DFT results

Formula & Space group & Case & Method & RPBE ΔE$_{ads}$(*H) [eV] & RPBE ΔE$_{ads}$(*S) [eV] & RPBE adsorption energy of H relative to that of S [eV] \\
\hline
AgPt$_4$Tb & Cmmm, No. 65 & (010)-oriented surface, slab: large & RPBE & -0.21 & -2.141 & 1.93 \\
WRu$_6$Al$_5$ & Cmmm & (010) face & RPBE & -0.48 & -1.635 & 1.16 \\